Calculated properties

Compound & Symmetry & System & Functional & Remark & Result & experimental value \\
\hline
L12 TiPt3 & Pm-3m & +0.5% biaxial strain in the (110) plane & PBE & - & average v$_{F}$ 2.761 10⁵ m/s; energy relative to the unstrained structure 1.127 meV atom⁻¹; average in-plane stress (tensile positive) 2.231 GPa & - \\
ZnLa$_{3}$ & Pm$\bar{3}$m & - & PBEsol & doubtful & average v$_{F}$ 3.509 10⁵ m/s & - \\
TaSbCl & P3m1 & - & rev-vdW-DF2 & - & average v$_{F}$ 5.432 10⁵ m/s & - \\
L12 CuAu$_{3}$ & - & +2% uniaxial strain along [001], other dimensions held & WC & - & average v$_{F}$ 8.307 10⁵ m/s & - \\
Li3Pd & I4/mmm & - & r2SCAN & doubtful & average v$_{F}$ 7.543 10⁵ m/s & - \\
zinc-blende HfN & - & at 5 GPa & LDA & doubtful & average v$_{F}$ 7.502 10⁵ m/s & - \\
GePbCSn & P3m1 & +3% biaxial strain in the (0001) plane & RPBE & doubtful & average v$_{F}$ 3.065 10⁵ m/s & - \\
GaAuOTe & R3m & at 2 GPa & LDA & doubtful & average v$_{F}$ 8.342 10⁵ m/s & - \\
SnBaCSe & R3m & at 2 GPa & r2SCAN & - & average v$_{F}$ 2.245 10⁵ m/s & - \\
ScLa$_{3}$ & Imm2 & +1.2% uniaxial strain along [010] & BLYP & - & average v$_{F}$ 1.866 10⁵ m/s; energy relative to the unstrained structure 0.588 meV atom⁻¹; σ (uniaxial, tension positive) 0.476 GPa & - \\
NiAg & R-3m & +0.5% uniaxial strain along [0001] & PBEsol & - & average v$_{F}$ 3.071 10⁵ m/s; energy relative to the unstrained structure 0.211 meV atom⁻¹; σ (uniaxial, tension positive) 1.079 GPa & - \\
Sb & Pm$\bar{3}$m & - & PBE & - & average v$_{F}$ 15.84 10⁵ m/s; shear modulus (VRH average) 23.00 GPa; VRH-averaged elastic modulus E 60.78 GPa; C11 140.9 GPa; C12 14.46 GPa; C44 9.82 GPa & Sb (R-3m): Young's modulus = 80 GPa (293 K); Sb (trigonal, R-3m): shear modulus = 20 GPa \\
rock-salt EuS & Fm-3m & -1.6% uniaxial strain along [111] & PBE & - & average v$_{F}$ 1.464 10⁵ m/s; largest local spin magnetic moment μ$_{spin}$ 6.560 μ_B; energy relative to the unstrained structure 1.657 meV atom⁻¹; σ (uniaxial, tension positive) -1.178 GPa & - \\
Ru$_{2}$TaTi & Fm$\bar{3}$m & at 6 GPa & r2SCAN & - & average v$_{F}$ 3.715 10⁵ m/s & - \\
CoFe$_{3}$ & Pm$\bar{3}$m & - & PBE & doubtful & average v$_{F}$ 2.256 10⁵ m/s & - \\
Ga$_{3}$Li & Pm$\bar{3}$m & - & r2SCAN & doubtful & average v$_{F}$ 13.81 10⁵ m/s & - \\
ordered In$_{0.5}$Ga$_{0.5}$Sb & Cm & - & PBE & doubtful & average v$_{F}$ 8.618 10⁵ m/s & - \\
SnGe & R-3m & - & PBEsol & doubtful & average v$_{F}$ 7.140 10⁵ m/s & - \\
ordered MnSe$_{0.5}$Te$_{0.5}$ & P$\bar{6}$m2 & -3.6% uniaxial strain along [0001], other dimensions held & AM05 & - & average v$_{F}$ 3.013 10⁵ m/s; largest local spin magnetic moment μ$_{spin}$ 3.640 μ_B & - \\
TiCu & Pm$\bar{3}$m & on the lattice of CuZr & PBEsol & - & average v$_{F}$ 2.755 10⁵ m/s; largest local spin magnetic moment μ$_{spin}$ 0.636 μ_B & - \\
Mo2RuCo & P3m1 & - & LDA & - & average v$_{F}$ 3.225 10⁵ m/s; spin polarisation of the electronic states near the Fermi level -8.95 %; largest local spin magnetic moment μ$_{spin}$ 0.742 μ_B & - \\
PtAu & P-6m2 & - & LDA & - & average v$_{F}$ 7.208 10⁵ m/s & - \\
NbTi & Pmmn & - & WC & doubtful & average v$_{F}$ 2.925 10⁵ m/s & - \\
Zn$_{2}$AgCo & P4/mmm & +1% biaxial strain in the (001) plane, other dimensions held & r2SCAN & - & average v$_{F}$ 5.322 10⁵ m/s & - \\
Ag$_{3}$Pt & Pm$\bar{3}$m & - & PBEsol & - & average v$_{F}$ 8.230 10⁵ m/s; shear modulus (VRH average) 43.36 GPa; VRH-averaged elastic modulus E 118.8 GPa; C11 184.2 GPa; C12 137.4 GPa; C44 65.41 GPa & - \\
Cd$_{2}$RuLi & Fm$\bar{3}$m & - & RPBE & - & average v$_{F}$ 4.365 10⁵ m/s & - \\
ZrTiN2 & P-6m2 & started as P-6m2 & PBE & doubtful & average v$_{F}$ 4.100 10⁵ m/s & - \\
hexagonal close-packed La & - & +1.6% biaxial strain in the (0001) plane, other dimensions held & BLYP & doubtful & average v$_{F}$ 3.028 10⁵ m/s & - \\
In$_{3}$La & Pm$\bar{3}$m & - & LDA & doubtful & average v$_{F}$ 5.869 10⁵ m/s & - \\
Ga2NSb & P-4m2 & - & PBEsol & - & average v$_{F}$ 6.413 10⁵ m/s & - \\
MnCu3 & Pm-3m & - & LDA & not the ground state; doubtful & average v$_{F}$ 2.712 10⁵ m/s & - \\
AuAg & P-6m2 & - & r2SCAN & doubtful & average v$_{F}$ 13.42 10⁵ m/s & - \\